a bilayer of α-In2Se3-type Ga2S3 (fourfold side down) sliding from AbBcA BaAcB to AbBcA CbBaC stacking (site letters run upward through the stack, cations lowercase and anions uppercase) was studied in rev-vdW-DF2 (remark: not checked against measurements), where its peak interlayer shear stress (out of AbBcA BaAcB stacking) equals 315 MPa.
Within optB86b-vdW, parallel bilayer WS2 on the sliding pathway with initial state AbA BcB and final state AbA CaC (in-plane lattice strained -4% along both axes, site letters run upward, cations lowercase and anions uppercase) (remark: not checked against measurements) is found to have a theoretical shear strength for interlayer slip of 438 MPa.
Within r2SCAN+rVV10, a bilayer of BiTeCl (Te-Bi-Cl from the bottom) on BiTeCl (Cl-Bi-Te from the bottom) sliding from AcB CbA to AcB AcB stacking (site letters run upward through the stack, cations lowercase and anions uppercase) (remark: not checked against measurements) is found to have a peak interlayer shear stress (out of AcB AcB stacking) of 318 MPa.
MoSSe (S-Mo-Se upward) sliding atop MoSSe (Se-Mo-S upward) from AbA BcB to AbA CaC stacking (compressive normal stress of 1 GPa across the layers, letters run bottom to top, capital letters denote anions) was studied in r2SCAN+rVV10 (remark: not checked against measurements), where its theoretical shear strength for interlayer slip equals 647 MPa, its 2D elastic tensor component C11 of one layer equals 132.2 N/m and its 2D elastic tensor component C12 of one layer equals 31.5 N/m.